Simulation summary

* Fe8AsS7 (space group P4mm): r2SCAN largest atomic magnetic moment 2.94 μB, magnetization 0.00 T, magnitude of the spin polarization at the Fermi level 0.00 %